Simulation summary

Pt₄Si (Cmmm) | DFT-r2SCAN | mean atomic volume 16 Å³ per atom
Ni2HfZrS6 (C2/m), no spin | r2SCAN+rVV10 | mean atomic volume 20 Å³ per atom